Computed values

monoclinic Hg2Cu4Ge2Te3S5 [Pm] was studied in hybrid DFT (HSE06), where its theoretical band gap equals 0.42 eV.

A two-dimensional (2D) nanosheet of monoclinic SnW2S5Te [Cm] (2-layer slab) was studied in hybrid DFT (HSE06), where its theoretical band gap equals 0.73 eV.

Within DFT (r2SCAN), monoclinic FrAsH(010) surface [C2/m] (5.7 Å thick layer) is found to have a theoretical band gap of 0.94 eV.

Within DFT (LDA), orthorhombic Ag3Au4(010) surface [Immm] (10.2 Å thick layer) is found to have a theoretical band gap of 0.00 eV.

Within hybrid DFT (HSE06), orthorhombic RhTaP(010) surface [Pnma] (5.6 Å thick layer) is found to have a theoretical band gap of 0.00 eV. Measurements on bulk RhTaP (C37 (Co2Si type), Pnma) find a band gap of 0 eV (a metal, no gap).

Within DFT-PBEsol, monoclinic Sc2Ge2Te5(010) surface [Cm] (8.8 Å thick layer) is found to have a theoretical band gap of 0.80 eV.

cubic RhSr2(311) surface [Fm-3m] (10.9 Å thick layer) was studied in optB88-vdW, where its theoretical band gap equals 0.00 eV.

Within hybrid DFT (HSE06), a (001) surface slab of Cu4Au5 (~7 Å thick, outermost Au replaced by Zn) is found to have a theoretical band gap of 0.00 eV.